## Ca₂Cu₃AgAs₄ (#115)
r²SCAN results
volume: 18.4 Å³/atom